[PBEsol] ZnLaCa (I4mm, no. 107), (110) surface, 5.1 Å film: electron work function = 3.1 eV
[r²SCAN+SOC] Cu2AgPd3 (P-3m1, no. 164), (10-10) surface, 4.7 Å film: electron work function = 4.8 eV
[PBEsol] Ga2Hf (Cmmm, no. 65), (100) surface, 3.9 Å film: electron work function = 4.1 eV
[PBEsol] Sn3GaPt2Ca2 (Cm, no. 8), (010) surface, 8.7 Å film: electron work function = 4.0 eV
[r2SCAN] AlPtRuTi (P4mm, no. 99), (110) surface, 4.4 Å film: electron work function = 4.7 eV
[HSE06] Sn4AuNi (P2_1/c, no. 14), (010) surface, 12.7 Å film: electron work function = 4.4 eV
[PBEsol] BiSn2Ag (Cmcm, no. 63), (001) surface, 17.1 Å film: electron work function = 4.1 eV
[HSE12s] ZrYGe (P4/nmm, no. 129), (100) surface, 4.1 Å film: electron work function = 3.1 eV
[PBEsol] GaRh6Sc5 (Immm, no. 71), (001) surface, 20.0 Å film: electron work function = 4.1 eV
[vdW-DF-cx] Zn4Cu2Y3, (001)-cut slab, about 8 Å thick (on the ordered crystal's own axes), with Lu for the outermost Y: electron work function = 3.0 eV
[PBEsol] Al3RhIr2Zr3 (P-62m, no. 189), (10-10) surface, 12.2 Å film: electron work function = 4.1 eV
[HSE06] GaCo4Mn3 (I4/mmm, no. 139), (100) surface, 7.9 Å film: electron work function = 4.4 eV
[PBEsol] Al4RhLa2Ge2 (I4/mmm, no. 139), (100) surface, 8.5 Å film: electron work function = 3.6 eV
[LDA] Ru3Pt5 (P4/mmm), (110) surface, 7.7 Å film: electron work function = 5.6 eV
[HSE06] CoCuSn6 (R-3), (10-10) surface, 7.0 Å film: electron work function = 4.2 eV
[r²SCAN+SOC] CuAuZr (I4mm, no. 107), (100) surface, 8.5 Å film: electron work function = 4.0 eV